First-principles data

Compound  Method  Remark  Result
gas-phase reaction ZnH(NEt2) → Zn(NEt2) + H  ωB97M-V//PBE0-D3(BJ)  -  bond dissociation enthalpy at 298 K 349.1 kJ/mol; Gibbs energy of reaction at 298 K and 1 bar 313 kJ/mol; Gibbs energy of reaction at 500 K and 1 bar 288 kJ/mol; Gibbs energy of reaction at 700 K and 1 bar 262 kJ/mol
gas-phase reaction Ge(NiPr2)4 → Ge(NiPr2)3 + NiPr2  ωB97M(2)//PBE0-D3(BJ)  not checked against measurements  bond dissociation enthalpy at 298 K 233.5 kJ/mol